Relaxed structures from a DFT study of the aqueous cleavage of the Si-O bond of Si(OH)2F-OSi(OH)3 (a cluster model of SiO2) by HF2⁻; 2 further explicit waters

They can include metastable forms and fragments. Learned potentials proposed many of the starting structures.

The reactants' complex (3 F, 10 H, 8 O and 2 Si atoms, charge -1, singlet), relaxed in B3LYP-D4 in a continuum of water:
23
pbc="F F F"
O 1.852 -0.61 2.009
Si 0.295 -0.15 1.918
O 0.075 1.422 1.548
O -0.394 -0.289 3.393
O -0.441 -1.1 0.809
Si -1.475 -1.316 -0.415
O -2.679 -0.238 -0.425
O -0.681 -1.457 -1.822
F -2.195 -2.733 -0.176
F 0.616 2.099 -0.996
F 1.364 0.204 -2.035
O 2.999 -1.152 -0.351
O -2.088 2.197 -1.322
H 2.31 -0.843 1.154
H 0.301 1.722 0.638
H -0.29 -1.121 3.877
H -2.494 0.69 -0.75
H 0.105 -0.875 -1.971
H 1 1.175 -1.52
H 2.439 -0.677 -1.007
H 2.918 -2.089 -0.585
H -1.11 2.251 -1.236
H -2.43 2.891 -0.737

The products' complex (3 F, 10 H, 8 O and 2 Si atoms, charge -1, singlet), relaxed in B3LYP-D4 in a continuum of water:
23
pbc="F F F"
O -1.378 -0.773 1.167
Si 0.056 -1.062 1.93
O -0.222 -1.769 3.379
O 0.796 0.329 2.335
O 0.964 -2.05 1.002
Si 0.148 -0.196 -2.311
O -0.103 1.276 -1.587
O 1.114 -1.371 -1.599
F 1.475 0.431 -3.165
F -0.602 -0.528 -3.731
F -1.203 -0.909 -1.496
O 1.756 1.877 0.357
O -2.012 1.804 0.31
H -1.407 -0.96 0.202
H -0.718 -2.6 3.394
H 1.148 0.918 1.614
H 1.13 1.749 -0.397
H 2.048 -1.306 -1.849
H 1.705 2.821 0.57
H -0.883 1.388 -0.989
H -2.941 1.819 0.034
H 1.035 -1.846 0.033
H -1.906 0.959 0.798

An intermediate (3 F, 10 H, 8 O and 2 Si atoms, charge -1, singlet), relaxed in B3LYP-D4 in a continuum of water:
23
pbc="F F F"
O 0.228 -1.291 -2.107
Si 0.101 -1.871 -0.584
O 0.758 -3.374 -0.647
O -1.46 -2.042 -0.122
O 0.93 -0.92 0.424
Si 0.942 0.204 1.64
O 2.29 0.316 2.619
O -0.383 1.245 1.77
F 0.238 -0.868 2.768
F -3.072 -0.006 -0.808
F 1.644 1.386 0.55
O -1.619 1.85 -0.542
O 0.682 1.396 -1.946
H 0.43 -0.327 -2.182
H 0.633 -3.962 0.112
H -2.089 -1.317 -0.341
H 2.967 0.914 2.272
H -1.059 0.918 2.383
H 1.195 1.469 -1.108
H -1.178 1.705 0.341
H -2.426 0.839 -0.705
H -0.878 1.773 -1.193
H 1.125 1.966 -2.593

An intermediate (3 F, 10 H, 8 O and 2 Si atoms, charge -1, singlet), relaxed in B3LYP-D4 in a continuum of water:
23
pbc="F F F"
O 0.348 2.83 -1.174
Si -0.554 1.477 -1.003
O -2.132 1.827 -0.804
O -0.229 0.587 -2.31
O -0.103 0.641 0.379
Si -1.108 -0.472 1.703
O -1.121 -1.726 0.67
O -2.221 0.761 1.644
F -1.897 -1.295 2.924
F 0.221 -0.243 2.612
F -0.141 -1.839 -1.7
O 2.346 -2.085 -1.027
O 2.391 0.185 0.378
H 0.166 3.581 -0.59
H -2.464 1.563 0.087
H -0.205 -0.416 -2.15
H -0.715 -1.703 -0.244
H -3.004 0.622 2.198
H 2.75 0.014 1.262
H 1.399 -2.031 -1.343
H 2.888 -2.055 -1.829
H 0.917 0.455 0.437
H 2.468 -0.677 -0.122
